At the HSE06 on r²SCAN+rVV10 geometries level, tetragonal (P42/nmc) HfO2 with Ga on 12.5% of the cation sites and Nb on 12.5% of the cation sites (stress-free, one quasi-random Hf24Ga4Nb4O64 cell) (remark: not checked against measurements; the tetragonal cell is distorted, and is tetragonal only on average) shows a calculated band gap Eg (counting any defect levels) of 4.63 eV. At the DFT-LDA level, lutetium-doped GaN, hexagonal BN-like polymorph with planarity enforced, 8.33% cation-site doping (clamped to the wurtzite phase's (0001) plane at -1% biaxial strain, one quasi-random Ga44Lu4N48 cell) (remark: the same calculation in HSE06 missed its lab check) shows a calculated band gap Eg (counting any defect levels) of 2.20 eV. At the HSE06 on r²SCAN+rVV10 geometries level, α-PbO2-type TiO2 with 1 Ba and 2 Ta both substituting for Ti per 16 formula units (lowest arrangement found, stress-free, space group C2) (remark: not checked against measurements; the α-PbO2-type cell is partly reconstructed; the α-PbO2-type cell's phonons weren't tested) shows a calculated band gap Eg of 4.00 eV. According to HSE06 on r²SCAN+rVV10 geometries, rock salt-type AlN:Ca,Ti (4.17% Ca, 4.17% Ti, relative to all cations) (stress-free, one quasi-random Al44Ca2Ti2N48 cell) (remark: this method missed its lab check) has a calculated band gap Eg (counting any defect levels) of 2.87 eV. At the HSE06 on r²SCAN+rVV10 geometries level, brookite TiO2 with 4 Al for Ti and 2 O vacancies in 8 formula units (lowest arrangement found, stress-free, space group Pc) (remark: not checked against measurements; the brookite cell is partly reconstructed; the brookite cell's phonons weren't tested) shows a calculated band gap Eg of 4.20 eV. According to optB86b-vdW, a parallel bilayer of SnS2 on GaS in AbbA BcA stacking (sites lettered from the bottom, anions in capitals, strained to a common lattice) (remark: not checked against measurements) has a calculated band gap Eg of 0.98 eV. According to GGA-PBEsol, TiO2 anatase ((001) film at +0.5% biaxial strain, space group I41/amd) (remark: not checked against measurements) has a calculated band gap Eg of 2.09 eV. At the HSE06 on r²SCAN+rVV10 geometries level, layered hexagonal (held flat) GaN with Zn on 8.33% of the cation sites and Ta on 4.17% of the cation sites (stress-free, one quasi-random Ga42Zn4Ta2N48 cell) (remark: this method missed its lab check) shows a calculated band gap Eg (counting any defect levels) of 2.60 eV. According to HSE, polar orthorhombic (Pca21) HfO2 with Pr on 12.5% of the cation sites and compensating vacancies on 3.12% of the O sites (stress-free, one quasi-random Hf28Pr4O62 cell) (remark: not checked against measurements; the polar phase is strongly distorted; 4f levels left out) has a calculated band gap Eg (counting any defect levels) of 5.64 eV. According to HSE06 on r²SCAN+rVV10 geometries, tetragonal (P42/nmc) Hf0.5Zr0.5O2:Al with Al at a cation-site fraction of 6.25% and compensating V_O at an O-site fraction of 1.56% (clamped to the polar phase's (001) plane at -3% biaxial strain, in its own lowest orientation, one quasi-random Hf15Zr15Al2O63 cell) (remark: not checked against measurements; the tetragonal cell is distorted, and is tetragonal only on average) has a calculated band gap Eg (counting any defect levels) of 5.61 eV. According to HSE06 on r²SCAN+rVV10 geometries, tetragonal (P42/nmc) Hf0.5Zr0.5O2:Nd with Nd at a cation-site fraction of 12.5% and compensating V_O at an O-site fraction of 3.12% (stress-free, one quasi-random Hf14Zr14Nd4O62 cell) (remark: not checked against measurements; 4f levels left out) has a calculated band gap Eg (counting any defect levels) of 5.58 eV. At the HSE level, Ga-doped polar orthorhombic Hf0.5Zr0.5O2 (Pca2₁) with Ga on 18.8% of cation sites and charge-compensating vacancies on 4.69% of O sites (stress-free, one quasi-random Hf13Zr13Ga6O61 cell) (remark: not checked against measurements) shows a calculated band gap Eg (counting any defect levels) of 5.38 eV.